Computed values

1. MgNi₁₁ [C2/m]: DFT (r2SCAN) site-resolved magnetic moment (Mg) -0.04 μB
2. NbCo₄Rh [F4̄3m]: DFT (r2SCAN) site-resolved magnetic moment (Nb) -0.41 μB, site-resolved magnetic moment (Co) 1.92 μB, site-resolved magnetic moment (Rh) 0.58 μB
3. Sc₄Si₂C [C2/m]: DFT (r2SCAN) site-resolved magnetic moment (C) -0.05 μB
4. Sc₆MgSn [P4/mmm]: DFT (r2SCAN) site-resolved magnetic moment (Sn) -0.08 μB